Simulation summary

Compound	Symmetry	Functional	Formation enthalpy [eV/atom]
Y<sub>4</sub>RhIr	C2/c, no. 15	DFT-r2SCAN	-0.68
CaLa<sub>3</sub>In<sub>2</sub>	Pmma, no. 51	DFT-r2SCAN	-0.53
NaCaCuF<sub>6</sub>	P-31c, no. 163	DFT-r2SCAN	-2.82
BaMgPdAl	R3m, no. 160	DFT-r2SCAN	-0.44
Ba<sub>3</sub>AgTl<sub>2</sub>	Cmmm, no. 65	DFT-r2SCAN	-0.43
C<sub>24</sub>H<sub>16</sub>Au<sub>2</sub>N<sub>8</sub>Pt	P-1, no. 2	r2SCAN+rVV10	0.10
PbInBrF<sub>2</sub>	P2<sub>1</sub>/m, no. 11	r2SCAN+rVV10	-1.79
Cs<sub>3</sub>Sc<sub>3</sub>SnS<sub>8</sub>	R-3m, no. 166	r2SCAN+rVV10	-1.73
Sc<sub>8</sub>AsSe<sub>4</sub>S<sub>3</sub>	R-3m, no. 166	DFT-r2SCAN	-1.92
zirconium monosulfide	P6<sub>3</sub>/mmc, no. 194	DFT-r2SCAN	-1.75
RhCu5Au4	P4/mmm	DFT-r2SCAN	-0.02
YAc<sub>2</sub>MoO<sub>6</sub>	P2<sub>1</sub>/c, no. 14	r2SCAN+U	-3.38
Rb<sub>2</sub>Pt(OH)<sub>6</sub>	P-3, no. 147	r2SCAN+rVV10	-1.23
SrMg<sub>2</sub>Ti<sub>2</sub>O<sub>7</sub>	Imm2, no. 44	DFT-r2SCAN	-3.25
Y<sub>6</sub>RuPd<sub>5</sub>	Cmmm, no. 65	DFT-r2SCAN	-0.80
Ca<sub>3</sub>Au<sub>2</sub>Ge<sub>4</sub>	C2/m, no. 12	DFT-r2SCAN	-0.68